First-principles data

Pb3Cd3Se2STe3 in Cm / PBEsol (remark: doubtful: it includes the strain energy of another functional's geometry) / mixing enthalpy with respect to R3m PbCdSeTe and R3m PbCdSTe: 0.863 meV/atom